Computed values

Compound  Method  Remark  Result  experiment
Cu2ZnSnSe4(100) [I-4]/Sb2S3(100) [Pnma] interface  r²SCAN+rVV10 with HSE06 band edges  -  VBO (Cu2ZnSnSe4 − Sb2S3) 0.742 eV; CBO (Cu2ZnSnSe4 − Sb2S3) -0.280 eV  -
Na2S(111) [Fm-3m]/Na2Se(111) [Fm-3m] interface, fit 2  r²SCAN+rVV10 with HSE06 band edges  -  VBO (Na2S − Na2Se) -0.528 eV; CBO (Na2S − Na2Se) 0.111 eV  -
CdSe(11-20) [P63mc]/CaO2(001) [I4/mmm] interface  r²SCAN+rVV10 with HSE06 band edges  -  VBO (CdSe − CaO2) 0.585 eV; CBO (CdSe − CaO2) -3.07 eV  -
ZnPtF6(01-12) [R-3]/CdSe(110) [F-43m] interface  r²SCAN+rVV10 with HSE06 band edges  -  VBO (ZnPtF6 − CdSe) -1.60 eV; CBO (ZnPtF6 − CdSe) 1.28 eV  -
Ge3N4(10-10) [P31c]/BaH2(100) [Pnma] interface  r²SCAN+rVV10 with HSE06 band edges  -  VBO (Ge3N4 − BaH2) -0.155 eV  -
Pa-3 SrN2O6(100) on P4/nmm CaHI(001)  r²SCAN+rVV10 with HSE06 band edges  -  VBO (SrN2O6 − CaHI) -2.55 eV; CBO (SrN2O6 − CaHI) -0.687 eV  -
Li3N(10-10) [P6/mmm]/K2S3(010) [Cmc21] interface  r²SCAN+rVV10 with HSE06 band edges  -  VBO (Li3N − K2S3) 1.54 eV; CBO (Li3N − K2S3) 1.18 eV  -
RbHoS2(0001) [R-3m]/CdS(0001)A [P63mc] interface, fit 2  r²SCAN+rVV10 with HSE06 band edges  4f levels left out  VBO (RbHoS2 − CdS) 2.01 eV; CBO (RbHoS2 − CdS) 2.97 eV  -
Mg3Nb6O11(11-20) [P-3m1]/Si(110) [Fd-3m] interface  r²SCAN+rVV10 with HSE06 band edges  -  VBO (Mg3Nb6O11 − Si) 0.114 eV; CBO (Mg3Nb6O11 − Si) 0.180 eV  -
AlP(110) [F-43m]/Si(110) [Fd-3m] interface  r²SCAN+rVV10 with HSE06 band edges  -  VBO (AlP − Si) -1.14 eV; CBO (AlP − Si) 0.00983 eV  the interface of AlP with Si: valence band offset = 1.35 eV (Si's edge is the higher)
P212121 Ag2SiO3(010) on P42/mnm CoF2(100)  r²SCAN+rVV10 with HSE06 band edges  -  VBO (Ag2SiO3 − CoF2) 0.794 eV; CBO (Ag2SiO3 − CoF2) -2.15 eV  -
PbS(100) [Fm-3m]/Rb2Se(111) [Fm-3m] interface  r²SCAN+rVV10 with HSE06 band edges  -  VBO (PbS − Rb2Se) 0.799 eV; CBO (PbS − Rb2Se) -1.39 eV  -
SnO2(100) [P42/mnm]/MgF2(110) [P42/mnm] interface  r²SCAN+rVV10 with HSE06 band edges  -  VBO (SnO2 − MgF2) 2.06 eV; CBO (SnO2 − MgF2) -4.72 eV  -
Bi2Te3(0001) [R-3m]/BN(0001) [P63/mmc] interface  r²SCAN+rVV10 with HSE06 band edges  -  VBO (Bi2Te3 − BN) 1.48 eV; CBO (Bi2Te3 − BN) -3.77 eV  -
Mg2Si(111) [Fm-3m]/GaAs(110) [F-43m] interface  r²SCAN+rVV10 with HSE06 band edges  -  VBO (Mg2Si − GaAs) 0.246 eV; CBO (Mg2Si − GaAs) -0.522 eV  -
RbCl(100) [Fm-3m]/CdTe(100) [F-43m] interface  r²SCAN+rVV10 with HSE06 band edges  -  VBO (RbCl − CdTe) -2.70 eV; CBO (RbCl − CdTe) 2.30 eV  -